Calculated properties

Formula  System  Functional  Remark  Quadrupole coupling C_Q of ¹⁷O [MHz]
low-density amorphous InGaZnO4 (5.53 g/cm³)  O atom (bonded to 2 In and 1 Ga; 1.96 Å from the defect) at interstitial H (charge -1; as a hydroxyl; nearest metals Zn at 2.6 Å, In at 2.8 Å, Ga at 2.9 Å, Ga at 2.9 Å and In at 3.1 Å)  HSE06 on r²SCAN geometries  such values missed their lab check; a learned potential made the glass; it may ionize in a larger cell; metals trap two of the electrons, and in HSE06 such forms are almost never as stable as charge +1  4.61